First-principles data

At the r²SCAN level, a C vacancy near the interface of SiO2 on the polar faces of 4H-SiC (model 3) (3.8 Å into the 4H-SiC from interface 1, the Si face, (0001), of 4H-SiC against SiO2, at a site bonded to 4 Si) (remark: one site in one model; the same calculation in HSE06 missed its lab check) shows a Fermi level above the 4H-SiC VBM at which charge states +2 and +1 have equal formation energy of 0.86 eV, a Fermi level above the 4H-SiC VBM at which charge states +1 and 0 have equal formation energy of 1.14 eV, a Fermi level above the 4H-SiC VBM at which charge states 0 and -1 have equal formation energy of 2.20 eV and a Fermi level above the 4H-SiC VBM at which charge states -1 and -2 have equal formation energy of 2.35 eV.